When CsI₆RbSn (F4̄3m, No. 216) is calculated with LDA (remark: doubtful: the cell and its end members may not have kept one structure), the mixing energy relative to Cs₂SnI₆ and Rb₂SnI₆ in the Fm3̄m structure is 0.293 meV/atom.